Computed values

cubic Al3Sc (No. 221), freestanding (100) thin film (t = 1.02 nm), 5 atomic layers, both faces Al-terminated, with 6 F atoms/nm² adsorbed in an ordered layer on the top face by PBEsol on rescaled r²SCAN geometries (remark: not checked against measurements) → E_ads per F atom (vs. ½ F2, negative = exothermic, ZPE excluded) -4.21 eV
Cu2O (Pn-3m), Na on Cu's site next to interstitial H, charge 0, C1 but nearly Cs symmetry by r²SCAN → mean separation of the defect's hydrogen atom from 3 neighbouring copper atoms 1.772 Å, total spin moment m_spin 1 μ_B
hydroxylated monoclinic HfO2(001), with 7.6 bridging OH per nm², after adsorbing 0.9 HCl per nm², 1.05 nm² cell by r²SCAN+rVV10 → vacuum level offset between the modified and unmodified surfaces (modified minus unmodified), referenced to the bulk-like region of the slab 0.06 eV
Sc at the Σ11 (113)[1-10] symmetric tilt grain boundary in fcc Ir, substituting for Ir, 1.17 solute atoms per nm² by r²SCAN + Landauer transport (remark: this method missed its lab check on pure metals' clean boundaries; may not be converged) → change in specific resistance relative to the clean grain boundary 0.094 fΩ m², ASR (area-specific resistance) 0.379 fΩ m², mean reflection coefficient for electrons 43.6 %, area-normalized Landauer conductance 1.150 ×10¹⁵ S/m²
Ag3 adsorbed on single-layer 1T-HfS2, unreacted with the surface by GGA-PBEsol (remark: the same calculation in r2SCAN+rVV10 missed its lab check) → energy of the heaped or upright form less the flat-lying form -0.44 eV
metathesis reaction GeCl4 + SiH(CH3)3 → GeHCl3 + SiCl(CH3)3 in the gas phase by ωB97X-D3(BJ) → ΔS_rxn at 298 K and 1 bar 12.4 J/(mol K), zero-point energy correction to the reaction enthalpy 0.7 kJ mol⁻¹
cubic PtAl (No. 198), freestanding (100) thin film (t = 2.19 nm), 18 atomic layers, both faces Al/Pt-terminated and cut 0.92 Å above the next Al/Pt layer, 300 K, current along the less conductive in-plane <100> axis by r²SCAN (remark: not checked against measurements) → Sharvin conductance per width G_Sh/W at a Fermi-level offset of -0.2 eV 7.24 G₀/nm, Sharvin conductance per width G_Sh/W at a Fermi-level offset of -0.1 eV 6.04 G₀/nm, Sharvin conductance per width G_Sh/W at a Fermi-level offset of +0.1 eV 5.33 G₀/nm, Sharvin conductance per width G_Sh/W at a Fermi-level offset of +0.2 eV 6.23 G₀/nm
amorphous oxide of In and Ga in the atomic ratio 1:5, O atom (bonded to 1 In and 2 Ga at 1.86 to 2.14 Å), defect-free, quenched sample 2 by r²SCAN with semicore states (remark: such values missed their lab check; a learned potential made the glass; the sign means little, as η is near 1) → C_Q(¹⁷O) 5.57 MHz
monoclinic InGaZnO4 (No. 10), Al-on-Zn substitution adjacent to a N-on-O substitution, with its cations ordered, in its lowest form at each charge by HSE (remark: the supercell may bias an open shell's anisotropy; not checked against measurements) → dE_f/dε_∥ ((001) biaxial strain, tension positive, charge state +1, E_F = E_VBM) 110 meV/%, strain coefficient of the formation energy for uniaxial stress along [100], tension positive, charge state q = +1, E_F = VBM 31 meV/%
gaseous LaCl3(NHMe2), name: trichloro(dimethylamine)lanthanum by ωB97X-D3(BJ) → zero point energy (ZPE) 2.673 eV
cubic GaAs, Pb-on-Ga substitution, charge +1, no free-carrier scattering, 1e20 defects/cm³, 300 K, relaxation-time approximation by PBEsol (partly with r²SCAN force constants) + T-matrix and Boltzmann transport (remark: the same calculation in r2SCAN missed its lab check on dopants that give free carriers; the defect's scattering is probably a little low; from a small supercell, whose images affect the defect strongly) → phonon frequency at 50% cumulative lattice thermal conductivity 1.7 THz, phonon mean free path Λ corresponding to a normalized cumulative thermal conductivity of 50% 110 nm
Zn-Hf co-doped wurtzite AlN with 16.7% Zn and 16.7% Hf on the cation sites, (0001) film at -1% biaxial strain, one quasi-random Al32Zn8Hf8N48 cell by r²SCAN+rVV10 → mass per unit volume 5.396 g/cc, effective frequency of polar phonons polarized perpendicular to c 602 1/cm, effective frequency of polar phonons polarized along c 495 1/cm